| Crystal | Space group | System | Method | Result |
|---|---|---|---|---|
| HgSe4Zn3 | Pmn2_1 | tin on the selenium site (Sn_Se) | r²SCAN+rVV10, against HSE06's band edges | donor level below the CBM 0.29 eV; acceptor level position above Ev 1.40 eV; deepest defect level measured from the nearest band edge 0.29 eV |
| AsMgPSn | I2_12_12_1 | iron interstitial (Fe_i) | r²SCAN+rVV10, against HSE06's band edges | donor level below the CBM 0.41 eV; deepest defect level measured from the nearest band edge 0.53 eV |